Simulation summary

ZnInGaO4 (IGZO) (R3m, No. 160), substitutional iridium impurity at the indium site, ordered supercell, charge state 0, isotropic average by PBEsol (partly with r2SCAN force constants) + T-matrix and Boltzmann transport (remark: the same calculation in r2SCAN missed its lab check; the real, disordered material conducts heat much less well) -> lattice thermal conductivity at 300 K (1e17 defects/cm³) 22.7 W/(m K), lattice thermal conductivity at 300 K (1e18 defects/cm³) 22.7 W/(m K), lattice thermal conductivity at 300 K (1e19 defects/cm³) 22.6 W/(m K), lattice thermal conductivity at 300 K (1e20 defects/cm³) 21.5 W/(m K), lattice thermal conductivity at 300 K (1e21 defects/cm³) 16.0 W/(m K)
aqueous equilibrium [HfF3(OH)(H2O)2] + HF + H2O ⇌ [HfF4(H2O)4] by ωB97M-V/SMD//B3LYP-D4 with no outer waters (remark: not checked against measurements, and ωB97M-V/SMD's mean absolute error on binding constants is 9.3 log units) -> log10 of the equilibrium constant at 25 °C 5.7, standard Gibbs energy of reaction at 25 °C -32.7 kJ/mol
Sc-N bond breaking by HF(aq) plus H3O⁺(aq) in ScN modeled as a ScCl2(H2O)-NHSc(OH)2(H2O) cluster, via initial addition of the incoming ligand to the metal, 1 M etchant as a preformed complex, 3 added explicit waters by LC-ωPBE-D3(BJ)/SMD//B3LYP-D4 (remark: this method missed its lab check; the change with temperature is unreliable; a structure keeps a stray imaginary mode; rough, as its top isn't a saddle; the metal has fewer neighbors than in many solids, so may react far more easily than its film; the metal may hold too few waters; ωB97M-V's barriers on metals are below measured ones; forms with a further bridge, which can be much lower, were left out) -> log10 of the Eyring rate per bond in s⁻¹ (80 °C, 1 mol/L of preassociated etchant) 2.2
Ge–Ge bond oxidation in Ge(GeH3)3-GeH3 (a germanium cluster model) by H2SO5 in aqueous solution, concerted oxidation pathway, 3 extra explicit waters, 1 mol L⁻¹ pre-associated etchant by ωB97M-V/SMD//B3LYP-D4 (remark: this method missed its lab check; probably too high, as this functional overestimates saddles with a long O-O bond; ωB97M-V's barriers for Ge and SiGe are far above those from measured etch rates) -> gas-phase electronic part of the Gibbs energy barrier at 25 °C 35.9 kJ/mol, continuum solvation part of the Gibbs energy barrier at 25 °C 58.2 kJ/mol, zero-point part of the Gibbs energy barrier at 25 °C -6.2 kJ/mol, thermal enthalpy part of the Gibbs energy barrier at 25 °C 3.9 kJ/mol, entropic (-TΔS) part of the Gibbs energy barrier at 25 °C 50.7 kJ/mol